First-principles data

α-cristobalite SiO2(101) with 4.9 F per nm², after replacing 2.5 O per nm² by 2 F each (1.63 nm² cell) was studied in r²SCAN+rVV10, where its Q_Bader (mean) of added F bound to 1 Si equals -0.86 e and its average F-Si distance for added F with 1 bonded Si neighbors equals 1.574 Å.